Computed values

Crystal, Space group, System, Functional, Remark, Result
monoclinic HfO2, P21/c, "Ti on Hf's site next to a vacancy of O, on the O site with 3 Hf neighbours at a mean 2.08 Å, net spin 1 μB at charge +1 and 2 μB at charge 0", HISS, this method missed its lab check, ε(0/+1) − Ev 4.77 eV; Ec − ε(0/+1) 1.80 eV
α-Al2O3, R-3c, "Zn on Al's site next to interstitial H, net spin 0 μB at charge 0 and 1 μB at charge -1, in a metastable form at charge -1", hybrid DFT (HSE06), one charge is never the lowest (negative U), ε(-1/0) − Ev 6.90 eV; Ec − ε(-1/0) 1.21 eV